DFT results

ordered Ga₀.₈₇₅Al₀.₁₂₅P (Pm), neutral missing gallium atom (v_Ga) (site 3 of 5), 32-atom cell / PBEsol (remark: doubtful) / net spin magnetic moment per cell 0.404 μ_B / largest local magnetic moment (spin contribution) 0.080 μ_B
ordered In₀.₂₅Al₀.₅Ga₀.₂₅P₀.₇₅Sb₀.₂₅ (Pm) / HSE06 / directionally averaged hole effective mass (harmonic mean) 0.231 mₑ / mixing enthalpy with respect to Pm InGa₃P₃Sb and Pm InAl₃P₃Sb 1.380 meV atom⁻¹
As3 Sn3 Y10 (P6̄2m), neutral hydrogen at an interstitial site (Hᵢ), 32-atom cell, from the pure elements / OFR2 (remark: doubtful: it includes the strain energy of another functional's geometry) / E_f -0.67 eV
SrCF (C2/m), (010) surface, 10.2 Å film / LDA / specific surface energy 0.90 J m-2
C2 P1 Sb1 Ti4 (P6̄m2), neutral missing phosphorus atom (v_P), 32-atom cell, from the pure elements / MS-PBEl (remark: doubtful: it includes the strain energy of another functional's geometry) / E_f 2.57 eV
Cu4In2SnBi (Pmm2) / r2SCAN / transverse wave speed cT in a polycrystalline solid 2.003 km s⁻¹ / Debye temperature from elastic constants 249.7 K
Mg1 O3 Sn2 (Pmmn), two-dimensional crystal, 1 layer / HSE06+D3 / cleaving energy 0.26 J m-2
Cd4 Cs1 P3 (P4/mmm) / r2SCAN / calculated maximum bandgap in the neighbourhood of the Fermi energy 0.786 eV / calculated energy gap between occupied and unoccupied states 0.786 eV
Ag1 P1 Se1 (Pnma), (100) surface, 18.4 Å film / HISS+SOC / ionization potential 4.79 eV
ZnO2 (Pa-3), (110) surface, 3.4 Å film / HSE06 / calculated minimum direct energy gap 3.637 eV
Hg2ZnSe3 (P3m1), P substituting for Se (next to 4 Hg), 1 in 12 / PBEsol / substitution energy 1.05 eV
Mo3 Nb2 Ta1 (Amm2), (010) surface, 6.4 Å film / WC (remark: doubtful: it includes the strain energy of another functional's geometry) / specific surface energy 3.52 J m-2
Co7NiCu4 (P3m1), Pd substituting for Co (site 4 of 7), 4.76% Pd / PBEsol / N(E) within ~0.4 eV of EF 0.823 states/eV per atom / spin polarisation near the Fermi level -41.81 % / net spin magnetic moment per cell 32.27 μ_B / largest local magnetic moment (spin contribution) 1.679 μ_B
L12 Mn₃Sb, (111) surface, 6.5 Å film / r²SCAN+rVV10 / N(E) within ~0.2 eV of EF 0.786 states/eV per atom / spin polarisation near the Fermi level -60.74 % / largest local magnetic moment (spin contribution) 4.107 μ_B
As1 Sc5 Te5 (C2/m), (100) surface, 12.0 Å film / SOGGA / work function Φ 3.94 eV
Te3Se8IO3 (P1), middle pair / PBEsol / calculated maximum bandgap in the neighbourhood of the Fermi energy 0.888 eV / calculated energy gap between occupied and unoccupied states 0.888 eV